diffusion of Ta along a Σ9 (114)[1$\bar{1}$0] symmetrical tilt grain boundary in body-centred cubic Mo by r2SCAN (remark: this method missed its lab check) -> relative energy of substitutional Ta, referenced to the most stable Ta state there 0.00 eV, energy of the Ta–vacancy pair on the Mo lattice sites above the Ta ground-state configuration there 1.54 eV, interstitial or interstitialcy Ta defect energy, with the most stable Ta state there as zero 1.48 eV